compound & system & theory & remark & result \\
\hline
SiH(SiH3)2-SiH3 cluster (model of silicon) at the intermediate of aqueous oxidation of its Si-Si bond by H2O2 & 2 further explicit waters, etchant at 1 mol/L, multistep oxidation; at this point: with the bond whole & ωB97M-V/SMD//B3LYP-D4 & - & Si-Si Wiberg bond order (bond to the leaving group) 0.88; intrinsic atomic orbital charge on the central Si -0.02 e; intrinsic atomic orbital charge on the leaving Si 0.56 e \\
TS1 along the water-only, solution-phase Si-Si bond-cleavage path of Si(SiH3)(OH)2-SiH3, a Si cluster model & 2 further explicit waters, in pure water, direct path with no adduct; at this point: Si-O forms and Si-Si breaks & ωB97M-V/SMD//B3LYP-D4 & - & Si-Si Wiberg bond order (bond to the leaving group) 0.10; intrinsic atomic orbital charge on the central Si 1.51 e; intrinsic atomic orbital charge on the leaving Si -0.29 e; Si-O Wiberg bond order (forming bond) 0.59 \\
second transition state in the aqueous oxidation of the Si-Si bond of SiH(OSiH3)2-SiH3 (a cluster model of silicon's native oxide) by peracetic acid with HF & 3 further explicit waters, etchant at 1 mol/L, its parts already together, multistep oxidation; at this point: Si-O forms, Si-Si breaks, O-O breaks and H transfer & ωB97M-V/SMD//B3LYP-D4 & - & Si-Si Wiberg bond order (bond to the leaving group) 0.72; intrinsic atomic orbital charge on the central Si 1.27 e; intrinsic atomic orbital charge on the leaving Si 0.34 e \\
third transition state in the aqueous oxidation of the Si-Si bond of SiH2(NH2)-SiH3 (a cluster model of silicon-rich nitride) by H2O2 & 3 further explicit waters, etchant at 1 mol/L, multistep oxidation; at this point: 2 Si-O bonds form, Si-Si breaks and O-O breaks & ωB97M-V/SMD//B3LYP-D4 & probably too high, as this functional overestimates saddles with a long O-O bond & Si-Si Wiberg bond order (bond to the leaving group) 0.64; intrinsic atomic orbital charge on the central Si 0.95 e; intrinsic atomic orbital charge on the leaving Si 0.41 e; Si-O Wiberg bond order (forming bond) 0.09 \\
first intermediate in the aqueous cleavage of the Si-Si bond of SiF3-SiH2SiH3 (a cluster model of silicon) by F⁻ & 3 further explicit waters, etchant at 1 mol/L, associative path; at this point: adduct & ωB97M-V/SMD//B3LYP-D4 & - & Si-Si Wiberg bond order (bond to the leaving group) 0.88; intrinsic atomic orbital charge on the central Si 1.70 e; intrinsic atomic orbital charge on the leaving Si 0.09 e \\
first transition state in the aqueous oxidation of the Si-Si bond of Si(OH)3-SiH2OH (a cluster model of silicon) by peracetic acid & 3 further explicit waters, etchant at 1 mol/L, multistep oxidation; at this point: Si-O forms & ωB97M-V/SMD//B3LYP-D4 & - & Si-Si Wiberg bond order (bond to the leaving group) 0.85; intrinsic atomic orbital charge on the central Si 1.53 e; intrinsic atomic orbital charge on the leaving Si 0.73 e \\